Simulation summary

| formula | system | method | remark | out-of-plane zero-field polarization of the structure in the film's middle (counted from the layered hexagonal structure) [μC/cm²] | electric displacement field in the film's middle [μC/cm²] | out-of-plane strain in the film's middle (relative to the bulk at the same in-plane lattice) [%] | mean out-of-plane polar cation-anion offset in the bulk [Å] |
|---|---|---|---|---|---|---|---|
| short-circuited W(111)/wurtzite Al$_{0.86}$B$_{0.14}$N(0001)/W(111) capacitor | 8-cation-plane alloy film, zigzag-chain minority-cation order, W (bcc) strained to match, abrupt contacts, single-domain state | r2SCAN+rVV10 | not checked against measurements | 136.6 | 134.7 | 0.0 | 0.56 |